Relaxed structures from a DFT study of interstitial H near the interface of Al2O3 on Al0.25Ga0.75N(0001)

They can include metastable forms and reference structures, such as a clean host or a free molecule. Learned potentials proposed many of the starting structures, and made any amorphous part.

A periodic cell (Al142Ga112H9N150O158, net moment 1 μB), relaxed in HSE06:
571
Lattice="11.037 11.47 0 -11.92 11.47 0 -0.3357 -0.4538 23.5157" pbc="T T T"
N -8.429 12.353 0.017
N 3.061 12.373 0.031
N -6.343 14.647 0.047
N 2.533 3.997 0.122
N -0.517 4.794 0.13
N -3.617 5.502 0.089
N 0.806 10.094 0.082
N 5.15 14.66 0.06
N 2.098 15.467 0.11
N -0.963 16.259 0.127
N -4.071 16.96 0.072
N 0.36 21.56 0.066
N 0.362 1.681 0.21
N 4.716 6.289 0.207
N -4.557 8.598 0.19
N 6.93 8.593 0.192
N -0.081 13.153 0.21
N -3.196 13.868 0.163
N 8.302 13.871 0.178
N 4.27 17.766 0.209
N 1.742 7.084 0.288
N -1.429 7.847 0.337
N -7.533 9.33 0.254
N 3.959 9.339 0.252
N -2.364 10.927 0.336
N 9.119 10.919 0.33
N -5.385 11.634 0.323
N 6.102 11.641 0.326
N 1.296 18.55 0.282
N -1.874 19.309 0.325
Al -6.748 12.928 0.73
Al 4.745 12.933 0.744
Ga -9.733 13.649 0.728
Ga 1.741 13.654 0.736
Ga -4.574 15.189 0.693
Ga 6.932 15.196 0.707
Ga -0.986 3.008 0.771
Ga 1.232 5.257 0.81
Ga -1.892 6.005 0.822
Ga -4.934 6.767 0.784
Al 3.495 7.579 0.845
Ga -8.914 10.625 0.761
Ga 2.574 10.626 0.761
Ga -0.521 11.339 0.816
Ga -1.444 14.471 0.761
Ga -7.599 15.935 0.768
Ga 3.882 15.944 0.776
Ga 0.788 16.724 0.807
Ga -2.348 17.469 0.814
Ga -5.378 18.234 0.78
Ga -0.962 22.81 0.811
Ga 0.363 8.354 0.863
Ga -2.808 9.095 0.901
Ga 8.672 9.091 0.901
Al -5.816 9.837 0.864
Al 5.674 9.838 0.862
Al -3.64 12.188 0.889
Al 7.852 12.189 0.891
Al 3.046 19.048 0.851
Ga -0.085 19.823 0.855
N -0.96 2.972 2.72
N 4.313 4.491 2.728
N -4.958 6.799 2.739
N 6.522 6.8 2.736
N 3.4 7.565 2.733
N -5.824 9.891 2.749
N 5.662 9.894 2.749
N -8.931 10.669 2.722
N 2.553 10.674 2.722
N -6.754 12.864 2.675
N 4.732 12.869 2.68
N -9.768 13.639 2.704
N 1.711 13.643 2.705
N -1.408 14.44 2.711
N -4.527 15.197 2.691
N 6.958 15.198 2.699
N 3.872 15.962 2.731
N 2.954 19.032 2.737
N 1.241 5.304 2.763
N -1.864 6.015 2.774
N 0.394 8.309 2.801
N -2.757 9.091 2.817
N 8.725 9.09 2.817
N -0.532 11.373 2.756
N 10.947 11.371 2.755
N -3.684 12.154 2.765
N 7.802 12.154 2.768
N 0.798 16.772 2.758
N -2.31 17.484 2.766
N -0.05 19.777 2.795
Ga 2.548 3.976 3.347
Ga 4.751 6.285 3.35
Ga -7.615 9.368 3.349
Ga 3.87 9.369 3.346
Al -5.424 11.653 3.339
Al 6.063 11.654 3.343
Al -8.481 12.401 3.338
Al 3.002 12.404 3.339
Ga -6.287 14.664 3.32
Ga 5.198 14.668 3.328
Ga 0.366 1.697 3.361
Ga -0.526 4.749 3.388
Ga -3.647 5.507 3.363
Al 1.685 7.046 3.376
Ga -1.41 7.809 3.385
Ga -4.53 8.58 3.405
Ga 6.952 8.579 3.405
Ga 0.81 10.118 3.397
Ga -2.319 10.89 3.393
Ga 9.163 10.889 3.397
Ga -0.079 13.169 3.357
Ga -3.191 13.947 3.354
Ga 8.296 13.946 3.362
Ga 2.107 15.448 3.351
Ga -0.972 16.218 3.381
Ga -4.092 16.973 3.358
Ga 4.309 17.757 3.355
Al 1.238 18.516 3.376
Ga -1.853 19.276 3.385
Ga 0.365 21.586 3.4
N -5.405 11.648 5.239
N 6.078 11.65 5.243
N 0.31 1.721 5.318
N -2.698 2.477 5.319
N 2.541 3.975 5.298
N -0.553 4.706 5.345
N -3.671 5.545 5.315
N -6.688 6.315 5.311
N 4.792 6.314 5.308
N 1.665 7.034 5.273
N -1.447 7.838 5.334
N -7.644 9.387 5.3
N 3.839 9.388 5.296
N -10.657 10.127 5.345
N 0.825 10.128 5.341
N -2.31 10.839 5.343
N 9.17 10.839 5.349
N -8.52 12.366 5.255
N 2.962 12.37 5.254
N -0.131 13.194 5.312
N -3.142 13.947 5.312
N -6.28 14.684 5.278
N 5.201 14.686 5.283
N 2.1 15.448 5.3
N -0.995 16.178 5.339
N -4.113 17.015 5.311
N 1.22 18.506 5.275
N -1.888 19.309 5.334
N -4.496 8.561 5.354
N 6.986 8.563 5.356
Ga 2.094 2.192 5.948
Ga -4.066 3.735 5.921
Ga 4.316 4.507 5.889
Ga 1.222 5.253 5.95
Ga -1.876 6.025 5.921
Al -4.952 6.806 5.911
Al 6.527 6.807 5.908
Ga -8.053 7.582 5.916
Ga 3.428 7.583 5.912
Ga 0.346 8.327 5.93
Al -2.75 9.084 5.925
Al 8.731 9.086 5.931
Ga -5.852 9.868 5.912
Ga 5.63 9.87 5.913
Al -8.931 10.632 5.925
Al 2.551 10.633 5.919
Ga -3.641 12.15 5.918
Ga 7.842 12.151 5.928
Ga -6.75 12.9 5.899
Ga 4.733 12.9 5.903
Ga 1.653 13.663 5.944
Al -1.421 14.429 5.942
Ga -4.511 15.205 5.914
Ga 3.876 15.978 5.893
Ga 0.778 16.725 5.949
Ga -2.32 17.497 5.919
Ga -0.097 19.798 5.937
Ga -0.092 -0.081 5.965
Al -0.976 2.958 5.951
Ga -0.534 11.389 5.955
N 4.264 4.498 7.83
N -4.952 6.806 7.799
N 6.528 6.81 7.795
N -2.736 9.097 7.817
N 8.749 9.101 7.827
N -8.917 10.608 7.826
N 2.567 10.609 7.817
N -6.768 12.918 7.849
N 3.825 15.967 7.832
N -0.061 -0.049 7.922
N 2.054 2.228 7.924
N -0.984 2.906 7.862
N -4.046 3.701 7.873
N 1.247 5.224 7.923
N -1.866 6.008 7.86
N -8.05 7.623 7.869
N 3.431 7.625 7.863
N 0.344 8.313 7.876
N -5.901 9.877 7.858
N 5.582 9.879 7.86
N -0.504 11.419 7.909
N -3.645 12.177 7.875
N 7.839 12.178 7.886
N 4.716 12.918 7.853
N 1.613 13.699 7.919
N -1.429 14.377 7.851
N -4.491 15.174 7.866
N 0.805 16.698 7.924
N -2.308 17.485 7.859
N -0.098 19.788 7.885
Ga -6.726 6.298 8.418
Ga 4.753 6.3 8.412
Ga -4.525 8.618 8.435
Ga 6.956 8.62 8.437
Al -3.181 13.92 8.448
Ga -6.301 14.707 8.436
Ga 5.181 14.708 8.443
Al 0.326 1.691 8.545
Al -2.734 2.452 8.462
Al 2.567 3.971 8.479
Ga -0.574 4.721 8.507
Ga -3.641 5.524 8.469
Ga 1.677 7.051 8.498
Ga -1.428 7.793 8.491
Al -7.627 9.379 8.469
Al 3.853 9.38 8.466
Ga -10.674 10.097 8.537
Ga 0.808 10.093 8.521
Ga -2.292 10.884 8.481
Ga 9.191 10.888 8.5
Ga -5.428 11.663 8.496
Ga 6.056 11.664 8.503
Ga -8.529 12.393 8.511
Ga 2.951 12.391 8.505
Al -0.118 13.159 8.53
Al 2.126 15.442 8.475
Ga -1.02 16.19 8.496
Ga -4.085 16.996 8.463
Ga 1.233 18.526 8.504
Ga -1.867 19.265 8.503
N -2.709 2.474 10.345
N -6.719 6.275 10.34
N 4.764 6.28 10.332
N -3.159 13.941 10.329
N 2.645 3.979 10.389
N -3.674 5.538 10.418
N -1.43 7.758 10.43
N -4.553 8.697 10.369
N 6.932 8.702 10.371
N -7.633 9.414 10.367
N 3.848 9.415 10.364
N -2.277 10.877 10.419
N 9.21 10.886 10.446
N -6.328 14.743 10.373
N 5.154 14.743 10.38
N 2.202 15.454 10.384
N -4.117 17.01 10.411
N -1.865 19.232 10.45
N 0.297 1.684 10.496
N -0.607 4.701 10.479
N 1.693 7.023 10.464
N -10.635 10.047 10.502
N 0.85 10.041 10.477
N -5.472 11.676 10.456
N 6.015 11.678 10.465
N -8.559 12.362 10.481
N 2.921 12.361 10.475
N -0.149 13.154 10.476
N -1.054 16.172 10.464
N 1.245 18.503 10.477
Ga -4.081 3.719 10.923
Ga 1.23 5.202 10.895
Ga -4.528 15.189 10.906
Ga 0.782 16.675 10.876
Al -1.028 2.936 11.045
Al 4.372 4.565 10.986
Ga -4.982 6.867 10.956
Ga 6.497 6.87 10.956
Ga -7.991 7.598 10.971
Ga 3.487 7.597 10.967
Ga -2.74 9.104 10.985
Ga 8.74 9.11 10.996
Al -5.893 9.909 10.987
Al 5.585 9.91 10.989
Ga -3.645 12.152 11.035
Ga -6.804 12.986 11.028
Ga 4.676 12.984 11.027
Ga 1.634 13.699 11.043
Al -1.477 14.403 11.016
Al 3.93 16.029 10.994
Ga 2.078 2.231 11.068
Ga 0.331 8.249 11.114
Al -8.932 10.603 11.112
Al 2.542 10.601 11.108
Ga -0.514 11.279 11.149
Ga 7.836 12.161 11.056
Ga -0.109 19.73 11.143
Ga -1.944 6.017 11.174
Ga -11.986 11.29 11.184
Ga -2.391 17.483 11.167
H -3.603 12.16 12.569
H 7.879 12.189 12.596
O 1.17 4.978 12.727
O -4.896 7.336 12.725
O 6.594 7.357 12.718
O -6.156 9.906 12.729
O 5.316 9.909 12.728
O -4.606 14.851 12.74
O 0.687 16.476 12.707
O -7.614 7.481 12.777
O 3.862 7.477 12.771
O -2.433 8.931 12.801
O -7.193 13.496 12.848
O 4.29 13.489 12.846
O -1.537 14.46 12.841
O 6.881 14.833 12.755
O -7.208 16.236 12.753
O 4.267 16.218 12.77
O -2.856 20.436 12.819
O -1.082 2.976 12.871
O -0.278 10.697 12.922
O -8.895 10.789 12.911
O 2.573 10.792 12.912
O 1.867 2.417 12.991
O -2.49 6.093 13.007
O 0.194 7.809 12.971
O 1.437 13.919 12.957
O -2.929 17.59 13.002
O -0.212 19.356 13.044
O -0.69 22.2 12.991
Al -3.334 7.628 13.552
Al 5.238 14.843 13.638
Al -6.247 14.865 13.626
Al 0.062 15.022 13.602
Al -3.77 19.128 13.554
Al 0.506 3.557 13.67
Al -6.162 8.292 13.696
Al 5.311 8.289 13.69
Al -3.185 14.337 13.729
Al -2.733 2.846 13.753
Al 3.965 6.042 13.807
Al 0.829 6.369 13.777
Al -7.323 10.731 13.835
Al 4.15 10.729 13.84
Al 3.543 17.515 13.801
Al 0.385 17.852 13.78
Al -0.916 9.146 13.916
Al -1.356 20.671 13.944
Al -8.605 13.63 13.989
Al 2.868 13.623 13.971
Al 1.082 11.085 14.158
Al -10.351 11.156 14.194
O -0.362 5.351 14.604
O -3.286 12.746 14.552
O 8.232 12.746 14.629
O -0.822 16.876 14.609
O 2.388 6.192 14.671
O 1.957 17.632 14.652
Al -2.145 5.704 14.801
O -4.521 8.552 14.753
O 6.957 8.562 14.752
O -6.393 11.872 14.82
O 5.077 11.868 14.831
O -7.782 15.002 14.85
Al -2.6 17.185 14.789
O -6.386 6.779 14.922
O 5.102 6.772 14.902
O -7.239 9.305 14.87
O 4.238 9.298 14.865
O -0.075 12.273 14.931
O 3.699 14.957 14.881
O -1.879 7.594 14.971
O 0.635 9.515 14.962
O -8.834 12.159 15.002
O 2.631 12.193 15.013
O -2.9 15.43 15.039
O -2.349 19.08 14.988
O 0.422 0.789 15.074
O -2.455 3.95 15.055
O -2.038 10.184 15.069
O 9.462 10.193 15.118
O -5.239 14.391 15.081
O 6.248 14.378 15.089
O 0.297 21.117 15.127
Al -1.817 11.901 15.165
Al 9.707 11.913 15.268
O 0.362 14.835 15.331
O 0.831 3.333 15.402
Al 6.583 12.549 15.443
Al -4.891 12.562 15.423
O -3.966 5.845 15.527
O -4.403 17.322 15.545
Al -3.478 9.538 15.832
Al 7.99 9.544 15.842
Al -4.964 7.235 16.006
Al 6.495 7.239 16.002
Al -3.977 4.137 16.179
Al -4.419 15.606 16.183
Al -0.12 4.719 16.33
Al -0.565 16.217 16.313
O -4.203 11.017 16.396
O 7.251 11.01 16.415
Al -7.411 12.225 16.36
Al 4.035 12.229 16.375
Al 0.01 13.407 16.39
Al 1.914 17.811 16.422
Al 2.32 6.386 16.45
Al 0.534 1.915 16.562
Al -7.45 9.024 16.559
Al 3.995 9.029 16.553
Al -7.575 15.343 16.591
Al 3.896 15.3 16.616
O -8.969 8.093 16.732
O 2.468 8.142 16.747
Al 1.022 9.353 16.723
O -1.689 12.81 16.655
O -1.187 1.269 16.794
O -1.736 5.704 16.806
O -2.172 17.161 16.818
Al 0.539 20.576 16.774
O 0.738 6.073 16.942
Al -1.779 7.5 16.889
O 0.312 17.582 16.902
Al -2.295 18.944 16.904
O -3.465 8.172 16.969
H 1.256 11.648 17.021
O -5.762 12.804 17.036
O 5.688 12.809 17.041
O -3.949 19.647 16.983
O -8.1 13.74 17.141
O -6.162 7.946 17.227
O 5.289 7.94 17.215
O -5.984 15.873 17.239
O 5.483 15.88 17.236
O 3.278 5.141 17.293
O -0.617 8.813 17.31
O -7.526 10.657 17.301
O 3.96 10.656 17.317
O 3.363 13.732 17.266
O 2.823 16.576 17.308
O -1.121 20.235 17.305
O -0.574 14.841 17.526
O -0.225 3.391 17.553
O 0.956 12.421 17.635
O -2.995 3.713 17.672
O -3.403 15.164 17.662
Al -4.738 11.76 17.923
Al 6.69 11.751 17.941
Al -2.288 13.837 17.933
Al -1.885 2.382 17.959
O -10.42 12.787 18
O -9.92 9.798 18.362
Al -2.377 5.264 18.542
O 1.663 9.788 18.559
O -3.399 12.566 18.649
Al -2.841 16.713 18.55
O 8.023 12.569 18.657
O -1.727 7.129 18.85
Al -8.651 13.701 18.82
Al -6.41 7.587 18.949
Al 5.085 7.564 18.94
O -2.208 18.577 18.865
Al -1.179 9.177 18.984
Al 3.094 13.775 19.029
Al 5.51 16.056 19.042
Al -1.654 20.674 18.98
O -5.566 10.71 19.082
O 5.863 10.706 19.105
Al -10.407 11.379 19.102
Al -6.027 16.001 19.058
O 2.105 3.583 19.215
Al 2.933 5.211 19.24
O -2.781 10.012 19.22
O 8.669 10.018 19.23
Al 4.009 10.526 19.201
Al -7.39 10.57 19.212
Al 1.087 11.333 19.193
O 1.719 14.976 19.227
Al 2.484 16.694 19.23
O -1.084 22.386 19.189
Al 0.27 3.358 19.332
O 4.665 5.903 19.316
O -7.741 8.729 19.262
O 3.77 8.678 19.324
O -0.617 10.891 19.264
Al -0.149 14.858 19.33
O 4.224 17.383 19.303
O 1.693 6.539 19.395
O -1.272 13.482 19.424
O 1.243 18.021 19.368
O -0.941 2.06 19.488
O -0.832 4.842 19.489
O -8.525 11.99 19.47
O 2.883 12.035 19.457
O -7.129 14.65 19.54
O -1.263 16.306 19.451
Al 1.497 19.834 19.525
O -3.916 5.15 19.587
Al 1.956 8.326 19.577
Al -2.061 11.839 19.578
Al 9.39 11.856 19.564
O 4.516 14.677 19.61
O -4.384 16.571 19.578
Al -0.173 6.56 19.694
Al -4.361 9.607 19.724
Al 7.083 9.614 19.733
Al -0.633 18.038 19.679
O -4.987 8.02 19.814
O 6.504 8.008 19.811
O 0.112 8.397 20.002
O -0.329 19.886 19.951
O -10.339 11.117 21.019
O 1.134 11.148 21.091
O 0.544 3.521 21.219
O 3.057 5.021 21.179
O -7.498 10.526 21.188
O 3.942 10.541 21.174
O -5.207 13.468 21.231
O 0.114 15.022 21.204
O 2.624 16.499 21.155
O -9.437 8.583 21.344
O -2.625 12.006 21.296
O 8.86 11.99 21.302
O 6.3 13.444 21.289
O 2.043 8.571 21.39
O -8.518 13.663 21.431
O 3.007 13.685 21.385
Al -6.699 14.32 21.425
O -6.122 16.138 21.431
O -1.121 17.736 21.443
O -2.539 3.767 21.494
Al -3.865 5.063 21.538
O -0.676 6.269 21.463
O -4.245 9.684 21.497
O 7.224 9.674 21.505
Al -8.742 11.839 21.547
Al 4.86 14.35 21.52
O -2.973 15.223 21.474
O 5.381 16.176 21.478
Al -4.328 16.505 21.515
O -3.458 6.857 21.62
O -6.66 7.562 21.599
O 4.833 7.551 21.619
Al 0.471 9.508 21.648
Al 2.737 11.851 21.591
O -3.905 18.301 21.61
O -1.901 20.655 21.624
Al 0.028 20.985 21.631
Al -0.881 4.459 21.729
O -1.459 9.199 21.651
Al 1.81 15.028 21.743
Al -1.326 15.928 21.74
Al 2.239 3.548 21.751
Al -4.855 8.001 21.761
Al 6.626 7.985 21.758
Al -3.595 13.503 21.787
Al 7.922 13.504 21.799
Al 4.473 5.804 21.852
Al -7.815 8.922 21.903
Al 3.675 8.918 21.893
Al 4.033 17.288 21.858
Al -1.842 7.459 22.025
Al -2.733 10.398 22.032
Al 8.743 10.385 22.025
Al -2.295 18.918 22.013
H 0.015 1.209 22.707
H -0.421 12.669 22.707
H 1.373 6.658 22.785
H -5.691 11.161 22.815
H 5.803 11.175 22.818
H 0.931 18.125 22.779
